First-principles data

We ran r²SCAN on La2ScIr3Ge4 [P-4m2] and found that its absorption cross section per particle volume (C_abs/V) for a small sphere immersed in water, 400 to 700 nm is 18 μm²/μm³ and its absorption cross section per particle volume (C_abs/V) for a small sphere immersed in water, 700 to 1350 nm is 7.5 μm²/μm³. When hexagonal Zr4GaAsN2 [P-6m2, No. 187] is calculated with r²SCAN, the absorption cross section per particle volume (C_abs/V) for a small sphere immersed in water, 400 to 700 nm is 14 μm²/μm³ and the absorption cross section per particle volume (C_abs/V) for a small sphere immersed in water, 700 to 1350 nm is 5.2 μm²/μm³. When tetragonal Sr2CaZn3 [P4/mmm, No. 123] is calculated with r²SCAN, the absorption cross section per particle volume (C_abs/V) for a small sphere immersed in water, 400 to 700 nm is 37 μm²/μm³ and the absorption cross section per particle volume (C_abs/V) for a small sphere immersed in water, 700 to 1350 nm is 7.4 μm²/μm³. We ran r²SCAN on rhombohedral YZr3Rh4 [R-3m, No. 166] and found that its absorption cross section per particle volume (C_abs/V) for a small sphere immersed in water, 400 to 700 nm is 16 μm²/μm³ and its absorption cross section per particle volume (C_abs/V) for a small sphere immersed in water, 700 to 1350 nm is 5.2 μm²/μm³. When tetragonal La3GaO [P4/mmm, No. 123] is calculated with r²SCAN, the absorption cross section per particle volume (C_abs/V) for a small sphere immersed in water, 400 to 700 nm is 21 μm²/μm³ and the absorption cross section per particle volume (C_abs/V) for a small sphere immersed in water, 700 to 1350 nm is 5.2 μm²/μm³. When vasilite (Pd16S7) is calculated with r²SCAN, the absorption cross section per particle volume (C_abs/V) for a small sphere immersed in water, 400 to 700 nm is 18 μm²/μm³ and the absorption cross section per particle volume (C_abs/V) for a small sphere immersed in water, 700 to 1350 nm is 5.8 μm²/μm³. We ran r²SCAN on orthorhombic Ca2Ag4In3 [Cmce, No. 64] and found that its absorption cross section per particle volume (C_abs/V) for a small sphere immersed in water, 400 to 700 nm is 25 μm²/μm³ and its absorption cross section per particle volume (C_abs/V) for a small sphere immersed in water, 700 to 1350 nm is 3.1 μm²/μm³. When tetragonal Y2ZrInC [P4/mmm, No. 123] is calculated with r²SCAN, the absorption cross section per particle volume (C_abs/V) for a small sphere immersed in water, 400 to 700 nm is 12 μm²/μm³ and the absorption cross section per particle volume (C_abs/V) for a small sphere immersed in water, 700 to 1350 nm is 2.6 μm²/μm³. We ran r²SCAN on Nb2CrMn3 [R-3m] and found that its absorption cross section per particle volume (C_abs/V) for a small sphere immersed in water, 400 to 700 nm is 9.8 μm²/μm³ and its absorption cross section per particle volume (C_abs/V) for a small sphere immersed in water, 700 to 1350 nm is 3.5 μm²/μm³. We ran r²SCAN on Mg4Rh2PdAu [R-3m] and found that its absorption cross section per particle volume (C_abs/V) for a small sphere immersed in water, 400 to 700 nm is 22 μm²/μm³ and its absorption cross section per particle volume (C_abs/V) for a small sphere immersed in water, 700 to 1350 nm is 5.1 μm²/μm³. When hexagonal Mn3Pt [P6_3/mmc, No. 194] is calculated with r²SCAN, the absorption cross section per particle volume (C_abs/V) for a small sphere immersed in water, 400 to 700 nm is 12 μm²/μm³ and the absorption cross section per particle volume (C_abs/V) for a small sphere immersed in water, 700 to 1350 nm is 5.0 μm²/μm³. When orthorhombic NdIr2B2 [Fddd, No. 70] is calculated with r²SCAN, the absorption cross section per particle volume (C_abs/V) for a small sphere immersed in water, 400 to 700 nm is 11 μm²/μm³ and the absorption cross section per particle volume (C_abs/V) for a small sphere immersed in water, 700 to 1350 nm is 9.8 μm²/μm³. We ran r2SCAN+rVV10 on tetragonal BaGaSbF [P4/nmm, No. 129] and found that its absorption cross section per particle volume (C_abs/V) for a small sphere immersed in water, 400 to 700 nm is 13 μm²/μm³ and its absorption cross section per particle volume (C_abs/V) for a small sphere immersed in water, 700 to 1350 nm is 9.8 μm²/μm³. We ran r²SCAN on orthorhombic NbVIrPt [Pmmm, No. 47] and found that its absorption cross section per particle volume (C_abs/V) for a small sphere immersed in water, 400 to 700 nm is 8.8 μm²/μm³ and its absorption cross section per particle volume (C_abs/V) for a small sphere immersed in water, 700 to 1350 nm is 4.1 μm²/μm³. We ran r²SCAN on monoclinic CaAu3Ga3 [P2_1/m, No. 11] and found that its absorption cross section per particle volume (C_abs/V) for a small sphere immersed in water, 400 to 700 nm is 17 μm²/μm³ and its absorption cross section per particle volume (C_abs/V) for a small sphere immersed in water, 700 to 1350 nm is 2.9 μm²/μm³. When Y5Ga2Sb [I4/mcm] is calculated with r²SCAN, the absorption cross section per particle volume (C_abs/V) for a small sphere immersed in water, 400 to 700 nm is 20 μm²/μm³ and the absorption cross section per particle volume (C_abs/V) for a small sphere immersed in water, 700 to 1350 nm is 5.7 μm²/μm³.